First-principles data

LaYAg$_{3}$ (Cmcm, #63) | r²SCAN | mean Bader basin volume (La): 23.8 Å³ | mean Bader basin volume (Y): 18.4 Å³ | mean Bader basin volume (Ag): 27.3 Å³
Ag3PS3 (C2/c) | r²SCAN | hole mass (along b): 0.89 m_e | hole mass (along a): 1.3 m_e | hole mass (normal to the ab plane): 2.4 m_e